Computed values

cleavage of adsorbed SiHCl3 to adsorbed SiCl3 plus adsorbed H on Ru/Si-terminated CsCl-type RuSi(110) precovered to 16.5 Ru per nm², slab cell with a surface area of 0.97 nm² | rev-vdW-DF2 (remark: this method missed its lab check on clean surfaces' barriers; the program warned about an electronic state; the saddle is mainly another motion than the bond's breaking) | E_TS − E(gas-phase reactant) -0.61 eV
CH3CH(CH3)OH(ads) → CH3CH(CH2)OH(ads) + H(ads) on Mo(110) at an O precoverage of 10.7 nm⁻², slab cell with a surface area of 1.12 nm² | rev-vdW-DF2 (remark: this method missed its lab check on clean surfaces' barriers; the layer has a lower arrangement that the search missed; the barrier may be too high, as the path starts above the reactants' lowest state; any barrier to entering the layer is left out) | E_TS − E(gas-phase reactant) 0.08 eV
the reaction Ir(MeCp)(chd)* → Ir(chd)* + (MeCp)* on Ir(211) precovered with 1.6 (MeCp) per nm², 1.82 nm² cell, chd: 1,3-cyclohexadiene | optB88-vdW//rev-vdW-DF2 (remark: the same calculation in rev-vdW-DF2 missed its lab check on clean surfaces' barriers) | E_TS − E(gas-phase reactant) -2.64 eV | transition-state destabilization relative to the clean surface, both energies referenced to the gas (positive = less stable) 1.23 eV
Al(CH3)F2(a) → AlF2(a) + CH3(a) on the platinum (111) surface | rev-vdW-DF2 (remark: this method missed its lab check) | E_TS − E(gas-phase reactant) -1.69 eV